DFT results

* Co6RhIr (No. 187): DFT (r2SCAN) bulk modulus B0 241 GPa
* La6Ge2SbSe3 (No. 12): r²SCAN+rVV10 DOS at the Fermi level 0.22 per eV per atom
* Ti4Sn2CP (No. 164): DFT (r2SCAN) first-neighbor distance r(Ti–C) 2.18 angstrom, first-neighbor distance r(Ti–P) 2.37 angstrom, first-neighbor distance r(Ti–Sn) 2.92 angstrom
* C6H6Br2O3 (C2/c): r²SCAN+rVV10 hole mass along the b-axis 1.1 mₑ, hole effective mass along [001] 12 mₑ
* MgNiPdAl (No. 216): DFT (r2SCAN) shear modulus G 47.8 GPa, Young's modulus 128 GPa, lateral contraction ratio ν 0.34, density 6.53 g cm⁻³, B 135 GPa, universal anisotropy index A^U 2.6
* SrPdGe (No. 14): DFT (r2SCAN) unscreened Drude ħω_p 2.57 eV, unscreened plasma energy (minimum over polarisation directions) 2.28 eV, lowest-energy plasmon 12.35 eV, plasmonic quality factor −ε1/ε2 at 633 nm 0.17, total solar absorptance of an opaque surface 47 %, visible light transmission (VLT) through a 10 nm film 32 %
* Ni2AuGa2 (P4/mbm): DFT (r2SCAN) real part of the dielectric function at 633 nm 6.8, imaginary part of the dielectric function at 633 nm 20
* Sc2CuAu3 (P4mm): DFT (r2SCAN) average Sc Bader charge 1.67 e, average Cu Bader charge -0.30 e, average Au Bader charge -1.01 e
* CrMnCo4 (C2/m): DFT (r2SCAN) formation energy 0.08 eV per atom
* Sc4Pt3In (No. 123): DFT (r2SCAN) average volume per atom 18.7 Å3/atom
* BaLaAgCl6 (No. 163): r²SCAN+rVV10 average volume per atom 31.8 Å3/atom
* ZrAl2Si (No. 139): DFT (r2SCAN) avg. Im ε_inter for λ from 800 to 2500 nm 26